Calculated properties

Formula & Symmetry & Method & Remark & Result \\
\hline
Nb2MoC2Cl2 & R-3m & r2SCAN, for the best-conducting or the mean polarisation & above a zero of ε1 at 0.52 eV that is too damped to count & lowest plasmon energy for the most conductive or the average polarisation 10.77 eV \\
GdIn3O6 & Ia-3 & r2SCAN & - & bulk modulus 160 GPa \\
Ni2AlGe2 & P3m1 & r2SCAN+rVV10 & - & bulk modulus 142 GPa \\
CaGa2 & P6/mmm & PBEsol & - & magnetic moment per atom 0.0 Bohr magnetons per atom \\